Calculated properties

Q: What does MACE-MPA-0 (machine-learned potential) give for LuNb₂Al₄ in I4/mmm?
A: The ΔEf is -0.41 eV/atom.

Task: estimate the HSE06+D3(BJ) result for C₁₂H₁₆Cl₂CuN₄O₂ in P1̄.
Answer: ΔEf -0.21 eV/atom

Q: What does HSE06 give for Ni₈Sb₂P in C2/m?
A: The ΔEf is -0.29 eV/atom.

Q: What does r2SCAN give for Ti₂Rh₂CoCuAl₂ in P4̄m2?
A: The ΔEf is -0.77 eV/atom.

Q: What does HSE06 give for ScNiO3 in R3c (remark: doubtful: it includes the strain energy of another functional's geometry)?
A: The ΔEf is -2.33 eV/atom.

Task: estimate the PBEsol result for YSc₅SiSe₃S₂ in Cm.
Answer: ΔEf -1.68 eV/atom

Q: What does r2SCAN give for VCu₂Ge in I4/mmm (remark: doubtful: it includes the strain energy of another functional's geometry)?
A: The ΔEf is 0.09 eV/atom.

Task: estimate the PBEsol result for ZnTaVO₆ in Cm.
Answer: ΔEf -2.34 eV/atom